crystal  symmetry  case  theory  remark  result
Mg₂Pt₃O₈  C2/m  O-site F (F_O), site 4i at 0.4 0 0.63  HSE06  further charges may be stable  trap depth E_c − E_t (0/1−) 0.76 eV
ZrO2  P42/nmc  Co on Zr's site  r²SCAN with HSE06 band edges  further charges may be stable; this method failed its lab check on such levels  trap depth E_c − E_t (2−/3−) 0.03 eV